Calculated properties

Calculations on rhombohedral Fe$_{3}$CoSi$_{4}$ (R3, No. 146) ((0001)-plane biaxial strain: +3.6%) with HSE06 yield a magnetization M of 0.62 μ_B/atom.
Calculations on tetragonal Ru$_{2}$CoPtNi$_{2}$ (P4mm, No. 99) (constrained to the Fe$_{2}$CoPtNi$_{2}$ lattice) with LDA yield a magnetization M of 0.12 μ_B/atom.
With r2SCAN+D3(BJ), we obtain for monoclinic VNi$_{2}$Te$_{6}$ (C2/m, No. 12) a magnetization M of 0.21 μ_B/atom.
With optB86b-vdW, we obtain for FeNi2S4 (Fd-3m) (on the lattice of FeCr2S4) (remark: doubtful) a magnetization M of 0.23 μ_B/atom.
Calculations on RuCo4Ni3 (C2/m) with PBEsol yield a magnetization M of 1.07 μ_B/atom.
With MS0, we obtain for CrV2MoO6 (R3) (-0.8% biaxial strain in the (0001) plane) (remark: doubtful) a magnetization M of 0.03 μ_B/atom.
Calculations on tetragonal Ca$_{2}$CuAgNiO$_{2}$S$_{2}$ (I$\bar{4}$m2, No. 119) with LDA yield a magnetization M of 0.03 μ_B/atom.
Calculations on rhombohedral BaVCl$_{6}$ (R$\bar{3}$, No. 148) with GAM yield a magnetization M of 0.12 μ_B/atom.